B2F2O3Sn (space group P31m)
functional: DFT (r2SCAN)
remark: signs depend on the cell's orientation
second-harmonic coefficient (d11): 1.66 pm/V
second-harmonic coefficient (d33): 1.02 pm/V
second-harmonic coefficient (d31): -0.26 pm/V

Mg2SSe (space group I-42d)
functional: DFT (r2SCAN)
remark: signs depend on the cell's orientation
second-harmonic coefficient (d14): -2.29 pm/V

MgO6WZn2 (space group R3)
functional: DFT (r2SCAN)
remark: signs depend on the cell's orientation
second-harmonic coefficient (d11): 2.00 pm/V
second-harmonic coefficient (d22): 1.80 pm/V
second-harmonic coefficient (d31): 1.54 pm/V
second-harmonic coefficient (d33): -0.20 pm/V

B2CS (space group I-42d)
functional: DFT (r2SCAN)
remark: signs depend on the cell's orientation
second-harmonic coefficient (d14): -6.48 pm/V